First-principles data

- Ru [P63/mmc], jump of one solute Si atom into a neighboring Ru vacancy, 2.64 Å jump with fractional vector 0.33, 0.67, 0.5: r2SCAN + a wind-force scattering model (remark: this method missed its lab check; its sign is often wrong in transition metals) K (= Z*$_w$·ρ, j ∥ jump direction, negative along the electron flow) 93 μΩ·cm, electromigration wind coefficient K, ρ × Z*$_{wind}$, with j ∥ c (negative = force in the direction of electron flow) 110 μΩ·cm, electron wind force coefficient K, ρZ*_wind, for I ⊥ c axis (negative if the atom is driven along the electron flow) 60 μΩ·cm